compound; case; functional; remark; result
a-In–Ga–Zn–O with cation ratio In:Ga:Zn = 1:3:2; O atom (bonded to 2 Ga and 1 Zn at 1.85 to 1.94 Å), defect-free, quenched sample 6; HSE06 on r²SCAN geometries; "such values missed their lab check; a learned potential made the glass; the sign means little, as η is near 1"; ¹⁷O QCC (C_Q) 6.01 MHz
amorphous In-Zn mixed oxide with a molar In-to-Zn ratio of 1:1; "O atom (bonded to 4 In; 2.73 Å from the defect) at an O vacancy holding two H (charge 0; as two H on metals; the missing O was bonded to 2 In and 2 Zn; nearest metals Zn at 2.0 Å, In at 2.1 Å, Zn at 2.5 Å, In at 2.7 Å and In at 3.4 Å)"; HSE06 on r²SCAN geometries; "such values missed their lab check; a learned potential made the glass; the structure isn't a minimum in HSE06"; ¹⁷O QCC (C_Q) -2.58 MHz
a-In–Ga–Zn–O with cation ratio In:Ga:Zn = 1:1:2; "O atom (bonded to 1 In, 1 Ga and 1 Zn; 2.88 Å from the defect) at two interstitial H from a split H2 (charge 0; as one H on metal and a hydroxyl; the metals nearest to either H are Zn at 1.6 Å, Zn at 2.5 Å, In at 2.6 Å, In at 2.6 Å and In at 2.8 Å)"; r2SCAN meta-GGA; "such values missed their lab check; a learned potential made the glass"; "¹⁷O QCC (C_Q) 5.77 MHz; quadrupolar asymmetry 0.38"
a-In–Ga–Zn–O with cation ratio In:Ga:Zn = 3:1:2; "O atom (bonded to 3 In and 1 Zn; 3.39 Å from the defect) at an O vacancy with one H 3.3 Å away (charge -1; as H on metal; the missing O was bonded to 3 In and 1 Zn; the metals nearest to the vacant site are In at 1.7 Å, In at 2.1 Å, In at 2.5 Å, In at 2.7 Å and Zn at 3.7 Å)"; LAK on r²SCAN geometries; "such values missed their lab check; a learned potential made the glass; it may ionize in a larger cell; metals trap two of the electrons, and in HSE06 such forms are almost never as stable as charge +1"; ¹⁷O QCC (C_Q) 2.47 MHz